Compound & Space group & Case & Theory & Surface energy [J m⁻²] \\
\hline
La3HgO2 & P-3m1 & (01-13) surface & r²SCAN & 0.7 \\
(001)-oriented α-BaZn$_2$As$_2$ surface & Pnma & - & r²SCAN & 0.7 \\